Calculated properties

Calculations on Co2 Cu2 Pt1 in Pmma, no. 51 with DFT-r2SCAN (remark: the magnetic order is undecided) yield a magnetic moment per atom of 0.78 μB/atom.

With DFT-r2SCAN, we obtain for As1 Ra1 Rb1 in Pnma, no. 62 a magnetic moment per atom of 0.00 μB/atom.